HSE06 on r2SCAN geometries predicts that an O atom (bonded to 1 In, 1 Ga and 1 Zn; 3.05 Å from the defect) at interstitial H (charge -1; as H on metal; nearest metals Zn at 1.6 Å, In at 2.5 Å, Zn at 2.7 Å, Zn at 3.0 Å and In at 3.1 Å) in low-density a-InGaZnO₄ model with ρ = 4.75 g·cm⁻³ (remark: such values missed their lab check; a learned potential made the glass; usually not the lowest form at this charge; includes a lasting rearrangement of the glass) has a quadrupole coupling C_Q of ¹⁷O of 4.57 MHz.